{"compound": "Cl6FeTl", "space_group": "R-3, rhombohedral", "method": "r2SCAN+U+rVV10", "net magnetic moment [μB/atom]": 0.0}
{"compound": "Ta2Fe", "space_group": "I4/mcm", "method": "r²SCAN", "net magnetic moment [μB/atom]": 0.0}
{"compound": "Hf4N5U", "space_group": "R-3m, rhombohedral", "method": "r²SCAN", "remark": "the magnetic order is undecided", "net magnetic moment [μB/atom]": 0.0}
{"compound": "BaCl6Cs2Eu", "space_group": "P21/c, monoclinic", "method": "GGA-PBE", "net magnetic moment [μB/atom]": 0.7}
{"compound": "GdIn", "space_group": "P4/mmm", "method": "r²SCAN", "net magnetic moment [μB/atom]": 0.0}
{"compound": "Cr3O10V2", "space_group": "P1, triclinic", "method": "r2SCAN+U", "net magnetic moment [μB/atom]": 0.5}
{"compound": "CaFeO2", "space_group": "P4/mmm, tetragonal", "method": "GGA-PBE", "net magnetic moment [μB/atom]": 0.8}
{"compound": "Bi2CsF7", "space_group": "Fm-3m, cubic", "method": "r2SCAN+rVV10", "net magnetic moment [μB/atom]": 0.0}
{"compound": "SnSr", "space_group": "Cmcm, orthorhombic", "method": "r²SCAN", "net magnetic moment [μB/atom]": 0.0}
{"compound": "Cu2Rb2S4Zr", "space_group": "C2/m, monoclinic", "method": "r²SCAN", "net magnetic moment [μB/atom]": 0.0}
{"compound": "Co2Pd6Pt", "space_group": "Cmmm, orthorhombic", "method": "r²SCAN", "net magnetic moment [μB/atom]": 0.7}
{"compound": "P2Zn", "space_group": "P41212, tetragonal", "method": "HSE06", "net magnetic moment [μB/atom]": 0.0}
{"compound": "1T-Se2Ti", "space_group": "P-3m1, trigonal", "method": "r2SCAN+D4", "net magnetic moment [μB/atom]": 0.0}
{"compound": "CrFeO7V", "space_group": "P63, hexagonal", "method": "r2SCAN+U", "net magnetic moment [μB/atom]": 0.0}
{"compound": "O4V2Zn", "space_group": "I41/a, tetragonal", "method": "r2SCAN+U", "net magnetic moment [μB/atom]": 0.0}
{"compound": "CsI3Sr", "space_group": "P63/mmc, hexagonal", "method": "r2SCAN+rVV10", "net magnetic moment [μB/atom]": 0.0}
{"compound": "Ir2Ta", "space_group": "Cmcm, orthorhombic", "method": "r²SCAN", "remark": "the magnetic order is undecided", "net magnetic moment [μB/atom]": 0.1}
{"compound": "B2CLaOs2", "space_group": "I4/mmm, tetragonal", "method": "GGA-PBE", "net magnetic moment [μB/atom]": 0.0}
{"compound": "CrCuF6", "space_group": "P-1, triclinic", "method": "r2SCAN+U", "net magnetic moment [μB/atom]": 0.4}
{"compound": "B10Gd3Re2", "space_group": "P2/m, monoclinic", "method": "GGA-PBE", "net magnetic moment [μB/atom]": 0.0}
{"compound": "RuSiS", "space_group": "Pmn21", "method": "r²SCAN", "net magnetic moment [μB/atom]": 0.0}
{"compound": "hexagonal Ag2O", "method": "r2SCAN+D4", "remark": "the magnetic order is undecided", "net magnetic moment [μB/atom]": 0.1}
{"compound": "KCr2Si2O8", "space_group": "C2/m", "method": "r²SCAN", "remark": "the magnetic order is undecided", "net magnetic moment [μB/atom]": 0.4}
{"compound": "S3SnTl2", "space_group": "P21/m, monoclinic", "method": "r2SCAN+rVV10", "net magnetic moment [μB/atom]": 0.0}